Calculated properties

We ran r2SCAN+rVV10 on the CsCl-type NiAl(110) / one sheet of graphene / CsCl-type NiAl(110) junction (listed from the bottom up, matched at 8:18:8 surface cells, strained by up to 1.4%, close-packed rows parallel, taking the sheet's zigzag rows) (remark: an idealized interface; a lower structure may exist) and found that its net Bader charge per area of the lower NiAl is 0.2 e/nm², its net Bader charge per area of the graphene is -0.3 e/nm² and its net Bader charge per area of the upper NiAl is 0.2 e/nm².